PBE0-D3(BJ)//ωB97X-D3(BJ) predicts that TaH$_{3}$F$_{2}$ + SiH$_{4}$ → TaH$_{4}$F + SiH$_{3}$F (gas-phase ligand exchange) (remark: not checked against measurements) has an enthalpy of reaction at 298 K of 113.5 kJ mol⁻¹.
r2SCAN-D4//ωB97X-D3(BJ) gives the gas-phase protolysis Ti(CH3O)3F + CH3OH → Ti(CH3O)4 + HF (remark: the same calculation in ωB97M-V missed its lab check on transition metals' reaction enthalpies) an enthalpy of reaction at 298 K of 48.8 kJ mol⁻¹.
PW6B95-D3(BJ)//ωB97X-D3(BJ) gives the gas-phase oxygen transfer Ir(hfac)(CO) + N2O → IrO(hfac)(CO) + N2 (hfac: hexafluoroacetylacetonate) (remark: the same calculation in ωB97M-V missed its lab check on transition metals' reaction enthalpies; strong spin-orbit coupling is left out) an enthalpy of reaction at 298 K of -209.8 kJ mol⁻¹.
PBE0-D3(BJ)//ωB97X-D3(BJ) predicts that the homogeneous gas reaction VOCl$_{3}$ + CH$_{3}$OH → V(CH$_{3}$O)(OH)Cl$_{3}$ (addition route) (remark: not checked against measurements) has an enthalpy of reaction at 298 K of 32.1 kJ mol⁻¹.
r2SCAN-D4//ωB97X-D3(BJ) gives the gas-phase protolysis InCp + HCl → InCl + CpH an enthalpy of reaction at 298 K of -25.0 kJ mol⁻¹.
PBE0-D3(BJ)//ωB97X-D3(BJ) predicts that the protonolysis reaction Nb(CH$_{3}$)$_{3}$Cl$_{2}$(g) + HCOOH(g) → Nb(HCOO)(CH$_{3}$)$_{2}$Cl$_{2}$(g) + CH$_{4}$(g) (remark: the same calculation in ωB97M-V missed its lab check on transition metals' reaction enthalpies) has an enthalpy of reaction at 298 K of -129.5 kJ mol⁻¹.
CCSD(T)//ωB97X-D3(BJ) gives the gas-phase oxidative addition CuCp + SiH2Cl2 → Cu(SiH2Cl)CpCl (remark: the same calculation in ωB97M-V missed its lab check on transition metals' reaction enthalpies; a species has a lower, rearranged form; the bond is only partly broken in the product) an enthalpy of reaction at 298 K of -62.7 kJ mol⁻¹.
PW6B95-D3(BJ)//ωB97X-D3(BJ) gives the gas-phase oxidative addition Ru(Me-amd)2(CO) + N2H4 → Ru(Me-amd)2(NH2)2(CO) (Me-amd: N,N'-dimethylacetamidinate) (remark: the same calculation in ωB97M-V missed its lab check on transition metals' reaction enthalpies; a species has a lower, rearranged form) an enthalpy of reaction at 298 K of 3.4 kJ mol⁻¹.
CCSD(T)//ωB97X-D3(BJ) gives SnCl$_{2}$ + SiH(CH$_{3}$)$_{3}$ → SnHCl + SiCl(CH$_{3}$)$_{3}$ (gas-phase ligand exchange) (remark: not checked against measurements) an enthalpy of reaction at 298 K of 35.9 kJ mol⁻¹.
PBE0-D3(BJ)//ωB97X-D3(BJ) gives the homogeneous gas-phase ligand metathesis YCl$_{3}$ + SiH$_{3}$N(CH$_{3}$)$_{2}$ → Y(N(CH$_{3}$)$_{2}$)Cl$_{2}$ + SiH$_{3}$Cl (remark: not checked against measurements) an enthalpy of reaction at 298 K of 62.4 kJ mol⁻¹.
CCSD(T)//ωB97X-D3(BJ) gives the bimolecular oxidative-addition reaction between Rh(CH$_{2}$CHCH$_{2}$)(CO)$_{2}$(g) and HF(g) producing RhH(CH$_{2}$CHCH$_{2}$)F(CO)$_{2}$(g) (remark: the same calculation in ωB97M-V missed its lab check on transition metals' reaction enthalpies; the path may end in a higher isomer of the product) an enthalpy of reaction at 298 K of 51.6 kJ mol⁻¹.
r2SCAN-D4//ωB97X-D3(BJ) gives the protonolysis reaction MoCl$_{4}$(g) + PH$_{3}$(g) → Mo(PH$_{2}$)Cl$_{3}$(g) + HCl(g) (remark: the same calculation in ωB97M-V missed its lab check on transition metals' reaction enthalpies) an enthalpy of reaction at 298 K of 63.7 kJ mol⁻¹.
PW6B95-D3(BJ)//ωB97X-D3(BJ) gives the ligand-exchange pathway from RhCl3 + BBr3 to RhBrCl2 + BBr2Cl in the gas phase (remark: not checked against measurements; a ground state's spin is unsure) an enthalpy of reaction at 298 K of -37.4 kJ mol⁻¹.
PW6B95-D3(BJ)//ωB97X-D3(BJ) gives the gas-phase ligand exchange Rh(C2H4)2(acac) + Si2H6 → RhH(C2H4)2 + CH3C(O)CHC(CH3)OSiH2SiH3 (acac: acetylacetonate) (remark: not checked against measurements) an enthalpy of reaction at 298 K of 96.0 kJ mol⁻¹.
ωB97M-V//ωB97X-D3(BJ) predicts that TiHF$_{3}$ + BH$_{3}$ → TiH$_{2}$F$_{2}$ + BH$_{2}$F (gas-phase ligand exchange) (remark: not checked against measurements) has an enthalpy of reaction at 298 K of 63.0 kJ mol⁻¹, a ΔG of reaction at 100 °C and 1 bar of 56.5 kJ mol⁻¹, a ΔG of reaction at 200 °C and 1 bar of 54.9 kJ mol⁻¹, a ΔG of reaction at 300 °C and 1 bar of 53.2 kJ mol⁻¹ and a ΔG of reaction at 400 °C and 1 bar of 51.6 kJ mol⁻¹.
CCSD(T)//ωB97X-D3(BJ) predicts that the protonolysis reaction BCl$_{2}$NH$_{2}$(g) + NH$_{3}$(g) → BCl(NH$_{2}$)$_{2}$(g) + HCl(g) has an enthalpy of reaction at 298 K of -15.2 kJ mol⁻¹.
PBE0-D3(BJ)//ωB97X-D3(BJ) predicts that the gas-phase ligand exchange Ir(Me-amd)(CO)2 + SiH3N(CH3)2 → Ir(N(CH3)2)(CO)2 + SiH3N(C(CH3)(NCH3))(CH3) (Me-amd: N,N'-dimethylacetamidinate) (remark: not checked against measurements) has an enthalpy of reaction at 298 K of 100.4 kJ mol⁻¹.
CCSD(T)//ωB97X-D3(BJ) gives MoOF$_{4}$ + SiCl$_{4}$ → MoOClF$_{3}$ + SiCl$_{3}$F (gas-phase ligand exchange) (remark: not checked against measurements) an enthalpy of reaction at 298 K of -40.1 kJ mol⁻¹.
PW6B95-D3(BJ)//ωB97X-D3(BJ) predicts that the gas-phase ligand exchange Ti(CH3CH(CH3)O)4 + Si2H6 → TiH(CH3CH(CH3)O)3 + CH3CH(CH3)OSiH2SiH3 (remark: not checked against measurements) has an enthalpy of reaction at 298 K of 73.0 kJ mol⁻¹.
PBE0-D3(BJ)//ωB97X-D3(BJ) predicts that the gas-phase protolysis Ir(EtCp)(CO)2 + HI → IrI(CO)2 + EtCpH (EtCpH: 1-ethylcyclopentadiene) (remark: the same calculation in ωB97M-V missed its lab check on transition metals' reaction enthalpies) has an enthalpy of reaction at 298 K of 75.7 kJ mol⁻¹.
r2SCAN-D4//ωB97X-D3(BJ) gives the gas-phase reaction Zr(N(CH3)2)4 + Si(NH2)4 → Zr(N(CH3)2)3(NH2) + Si(NH2)3(N(CH3)2) (second reactant: a molecular model of an amino group; surface modeled: silicon nitride) (remark: not checked against measurements) an enthalpy of reaction at 298 K of 10.8 kJ mol⁻¹.
r2SCAN-D4//ωB97X-D3(BJ) gives the gas-phase oxidative addition Ru(CO)3 + H2S → RuH(SH)(CO)3 (remark: the same calculation in ωB97M-V missed its lab check on transition metals' reaction enthalpies) an enthalpy of reaction at 298 K of -201.4 kJ mol⁻¹.
r2SCAN-D4//ωB97X-D3(BJ) predicts that the protonolysis reaction TiH$_{2}$I$_{2}$(g) + H$_{2}$(g) → TiH$_{3}$I(g) + HI(g) (remark: the same calculation in ωB97M-V missed its lab check on transition metals' reaction enthalpies) has an enthalpy of reaction at 298 K of 197.3 kJ mol⁻¹.
r2SCAN-D4//ωB97X-D3(BJ) predicts that the homogeneous gas reaction MoOCl$_{3}$ + BCl$_{3}$ → Mo(BCl$_{2}$O)Cl$_{4}$ (addition route) (remark: not checked against measurements) has an enthalpy of reaction at 298 K of -44.8 kJ mol⁻¹.
PBE0-D3(BJ)//ωB97X-D3(BJ) predicts that the gas-phase protolysis of Rh(hfac)(CO)$_{2}$ by CH$_{3}$OH to Rh(CH$_{3}$O)(CO)$_{2}$ + H(hfac) (Hhfac: hexafluoroacetylacetone (enol), hfac: hexafluoroacetylacetonate) (remark: the same calculation in ωB97M-V missed its lab check on transition metals' reaction enthalpies) has an enthalpy of reaction at 298 K of 154.8 kJ mol⁻¹.
PW6B95-D3(BJ)//ωB97X-D3(BJ) predicts that the gas-phase silylation reaction MoCl$_{4}$ + Si$_{2}$Cl$_{6}$ → Mo(SiCl$_{3}$)Cl$_{3}$ + SiCl$_{4}$ (remark: not checked against measurements) has an enthalpy of reaction at 298 K of -16.9 kJ mol⁻¹.
r2SCAN-D4//ωB97X-D3(BJ) gives the gas-phase abstraction Ru(MeCp)2 + Cl → Ru(cyclo[C(CH2)CHCHCHCH])(MeCp) + HCl (remark: the same calculation in ωB97M-V missed its lab check on transition metals' reaction enthalpies) an enthalpy of reaction at 298 K of -63.5 kJ mol⁻¹.
PW6B95-D3(BJ)//ωB97X-D3(BJ) gives WCl$_{5}$ + GeH$_{4}$ → WHCl$_{4}$ + GeH$_{3}$Cl (gas-phase ligand exchange) (remark: not checked against measurements; strong spin-orbit coupling is left out) an enthalpy of reaction at 298 K of 22.0 kJ mol⁻¹.
PW6B95-D3(BJ)//ωB97X-D3(BJ) gives the protonolysis reaction WCl$_{5}$(g) + CH$_{3}$CH$_{2}$OH(g) → W(CH$_{3}$CH$_{2}$O)Cl$_{4}$(g) + HCl(g) (remark: the same calculation in ωB97M-V missed its lab check on transition metals' reaction enthalpies; strong spin-orbit coupling is left out) an enthalpy of reaction at 298 K of -46.7 kJ mol⁻¹.
ωB97M-V//ωB97X-D3(BJ) gives the protonolysis reaction SiBr$_{4}$(g) + HN(CH$_{3}$)$_{2}$(g) → SiBr$_{3}$N(CH$_{3}$)$_{2}$(g) + HBr(g) an enthalpy of reaction at 298 K of 0.4 kJ mol⁻¹, a ΔG of reaction at 100 °C and 1 bar of 1.9 kJ mol⁻¹, a ΔG of reaction at 200 °C and 1 bar of 2.4 kJ mol⁻¹, a ΔG of reaction at 300 °C and 1 bar of 2.9 kJ mol⁻¹ and a ΔG of reaction at 400 °C and 1 bar of 3.3 kJ mol⁻¹.
PW6B95-D3(BJ)//ωB97X-D3(BJ) predicts that the gas-phase protolysis VCl4 + N2H4 → V(NH2NH)Cl3 + HCl (remark: the same calculation in ωB97M-V missed its lab check on transition metals' reaction enthalpies) has an enthalpy of reaction at 298 K of -25.6 kJ mol⁻¹.